Task: estimate the GGA-PBEsol result for Zintl phase sodium thallide(001) (5.8 Å film) (remark: doubtful).
Answer: density of electronic states g(E) within roughly 0.2 eV on either side of the Fermi level 0.994 states/eV per atom

Q: What does GGA-PBE give for tetragonal BaCu₂As₂(101) (space group I4/mmm, tetragonal) (3.9 Å film)?
A: The density of electronic states g(E) within roughly 0.2 eV on either side of the Fermi level is 0.339 states/eV per atom.

Q: What does PBE+D3(BJ) give for rhombohedral CdSnSbBi(112̄0) (space group R3m, rhombohedral) (9.4 Å film) (remark: doubtful)?
A: The density of electronic states g(E) within roughly 0.2 eV on either side of the Fermi level is 0.140 states/eV per atom.

Q: What does GGA-PBE give for a (111)-oriented surface of awaruite (Ni₃Fe) (8.2 Å film)?
A: The density of electronic states g(E) within roughly 0.2 eV on either side of the Fermi level is 0.873 states/eV per atom and the maximum local spin moment is 2.954 μB.

Q: What does vdW-DF-cx give for tetragonal TiCo₂Al(110) (space group P4/mmm, tetragonal) (4.1 Å film)?
A: The density of electronic states g(E) within roughly 0.2 eV on either side of the Fermi level is 0.842 states/eV per atom.

Task: estimate the GGA-PBEsol result for the (110) surface of B2 IrAl (space group Pm-3m) (8.5 Å film).
Answer: density of electronic states g(E) within roughly 0.2 eV on either side of the Fermi level 0.420 states/eV per atom

Q: What does GGA-PBEsol give for orthorhombic ordered Zr₀.₅Ti₀.₅Si₂ (space group F222, orthorhombic)?
A: The density of electronic states g(E) within roughly 0.2 eV on either side of the Fermi level is 0.365 states/eV per atom.

Q: What does GGA-PBEsol give for the (100) surface of LaSbTe (space group P4/nmm) (11.1 Å film) (remark: doubtful)?
A: The density of electronic states g(E) within roughly 0.2 eV on either side of the Fermi level is 0.493 states/eV per atom.

Q: What does GGA-PBE give for orthorhombic ordered Zr₀.₅Ti₀.₅WN (space group Amm2, orthorhombic) (remark: doubtful: the cell's symmetry or starting geometry may have kept it from a lower structure)?
A: The density of electronic states g(E) within roughly 0.2 eV on either side of the Fermi level is 0.688 states/eV per atom.

Q: What does GGA-PBEsol give for the (11-20) surface of PtNiCuAl2 (space group P3m1) (4.1 Å film)?
A: The density of electronic states g(E) within roughly 0.2 eV on either side of the Fermi level is 0.490 states/eV per atom.

Q: What does revPBE give for tetragonal MgSc₂Ga₂(100) (space group P4/mbm, tetragonal) (14.5 Å film)?
A: The density of electronic states g(E) within roughly 0.2 eV on either side of the Fermi level is 0.789 states/eV per atom.

Task: estimate the GGA-PBE result for the (11-20) surface of TiTaNbC3 (space group P3m1) (4.6 Å film).
Answer: density of electronic states g(E) within roughly 0.2 eV on either side of the Fermi level 0.578 states/eV per atom

Task: estimate the AM05 result for the (100) surface of Ni2InSb (space group Pmn21) (7.6 Å film).
Answer: density of electronic states g(E) within roughly 0.2 eV on either side of the Fermi level 0.553 states/eV per atom

Task: estimate the r²SCAN result for the (010) surface of WMoGeSi3 (space group Amm2) (6.9 Å film).
Answer: density of electronic states g(E) within roughly 0.2 eV on either side of the Fermi level 0.597 states/eV per atom

Q: What does GGA-PBE give for tetragonal tungsten disilicide(001) (3.9 Å film)?
A: The density of electronic states g(E) within roughly 0.2 eV on either side of the Fermi level is 1.089 states/eV per atom.

Q: What does GGA-PBEsol give for the (001) surface of FeSb2 (space group Pnnm) (4.7 Å film) (remark: doubtful)?
A: The density of electronic states g(E) within roughly 0.2 eV on either side of the Fermi level is 1.117 states/eV per atom.

Q: What does r²SCAN give for cubic Li₂PtSb(110) (space group F4̄3m, cubic) (4.5 Å film)?
A: The density of electronic states g(E) within roughly 0.2 eV on either side of the Fermi level is 0.372 states/eV per atom.

Task: estimate the PBE+D3(BJ) result for trigonal VSSe (space group P3m1, trigonal).
Answer: density of electronic states g(E) within roughly 0.2 eV on either side of the Fermi level 0.787 states/eV per atom and mean Fermi speed 2.980 10⁵ m/s

Task: estimate the GGA-PBEsol result for a film with its surfaces parallel to the (100) planes of NbSiAs (about 10 Å thick, with Ge for the outermost As).
Answer: density of electronic states g(E) within roughly 0.2 eV on either side of the Fermi level 0.559 states/eV per atom

Task: estimate the DFT-LDA result for orthorhombic In₂GaTe₃(100) (space group Immm, orthorhombic) (6.5 Å film).
Answer: density of electronic states g(E) within roughly 0.2 eV on either side of the Fermi level 0.503 states/eV per atom

Q: What does rSCAN give for bcc molybdenum?
A: The density of electronic states g(E) within roughly 0.2 eV on either side of the Fermi level is 0.590 states/eV per atom and the mean Fermi speed is 8.140 10⁵ m/s.

Q: What does PBE+D3(BJ) give for a 2D slab of trigonal ZrSeTe (space group P3m1, trigonal) (4 layers)?
A: The density of electronic states g(E) within roughly 0.2 eV on either side of the Fermi level is 0.250 states/eV per atom.

Task: estimate the GGA-PBE result for a 2D slab of rhombohedral NbSSe (space group R3m, rhombohedral) (3 layers).
Answer: density of electronic states g(E) within roughly 0.2 eV on either side of the Fermi level 0.889 states/eV per atom

Task: estimate the AM05 result for a film with its surfaces parallel to the (101̄0) planes of ruthenium metal (Ru) (about 12 Å thick, with Ir for the outermost Ru).
Answer: density of electronic states g(E) within roughly 0.2 eV on either side of the Fermi level 1.077 states/eV per atom

Task: estimate the optB88-vdW result for the (001) surface of MoPt2 (space group Immm) (4.1 Å film).
Answer: density of electronic states g(E) within roughly 0.2 eV on either side of the Fermi level 1.943 states/eV per atom

Q: What does r²SCAN give for tetragonal RuNiAl₂(110) (space group P4/mmm, tetragonal) (8.4 Å film)?
A: The density of electronic states g(E) within roughly 0.2 eV on either side of the Fermi level is 0.485 states/eV per atom.

Task: estimate the r²SCAN result for hexagonal hafnium diselenide (HfSe₂) (space group P6₃/mmc, hexagonal) (remark: doubtful).
Answer: density of electronic states g(E) within roughly 0.2 eV on either side of the Fermi level 0.070 states/eV per atom

Q: What does GGA-PBEsol give for hexagonal KMo₂AgC₂(112̄0) (space group P6̄m2, hexagonal) (9.3 Å film)?
A: The density of electronic states g(E) within roughly 0.2 eV on either side of the Fermi level is 0.673 states/eV per atom.

Task: estimate the GGA-PBE result for hexagonal WAl₅(101̄0) (space group P6₃22, hexagonal) (4.2 Å film).
Answer: density of electronic states g(E) within roughly 0.2 eV on either side of the Fermi level 0.728 states/eV per atom

Q: What does GGA-PBEsol give for trigonal AgInSn(112̄0) (space group P3m1, trigonal) (5.0 Å film) (remark: doubtful)?
A: The density of electronic states g(E) within roughly 0.2 eV on either side of the Fermi level is 0.436 states/eV per atom.

Task: estimate the WC result for a (101)-oriented surface of tetragonal copper(II) oxide (CuO) (space group P4₂/mmc, tetragonal) (10.3 Å film).
Answer: density of electronic states g(E) within roughly 0.2 eV on either side of the Fermi level 0.615 states/eV per atom

Q: What does r²SCAN give for monoclinic NiAl₅(001) (space group P2/m, monoclinic) (19.7 Å film) (remark: doubtful: the cells may differ in a second way, such as a distortion that only some of them made, so their differences needn't come from the stated change)?
A: The density of electronic states g(E) within roughly 0.2 eV on either side of the Fermi level is 0.375 states/eV per atom.